Crystal & Symmetry & Case & Functional & Computed bandgap energy [eV] \\
\hline
LiYSe2 & R-3m, no. 166 & start: r²SCAN & GW (G0W0 from r2SCAN) & 2.99 \\
Rb2AuSn & I-42m, no. 121 & - & HSE06 & 0.92 \\
NaPd2Te3 & P-3m1, no. 164 & - & r2SCAN & 0.00 \\
K2HgSe4 & I-42d, no. 122 & - & HSE06 & 2.29 \\
NaBaCdAs2 & Pmmm, no. 47 & - & HSE06 & 0.08 \\
GaAsO3 & P-31c, no. 163 & - & r2SCAN+rVV10 & 4.07 \\
AcRh & Fm-3m, no. 225 & - & HSE06 & 0.00 \\
KNaO & C2/c, no. 15 & - & HSE06 & 2.87 \\
GeTa2O6 & Pmn21, no. 31 & - & HSE06 & 2.40 \\
Pb2ZnF6 & Cmce, no. 64 & - & HSE06 & 6.09 \\
Pt2TeCl4 & Pm, no. 6 & start: r²SCAN & GW (G0W0 from r2SCAN) & 2.80 \\
Ba2LaTaO6 & Fm-3m & - & HSE06 & 4.99 \\
Na2LiAs & F-43m & - & HSE06 & 1.49 \\
K3P7 & P31m, no. 157 & - & HSE06 & 2.02 \\
CoCl & Fm-3m, no. 225 & - & HSE06 & 2.50 \\
KBaSb & Pnma, no. 62 & - & HSE06 & 1.44 \\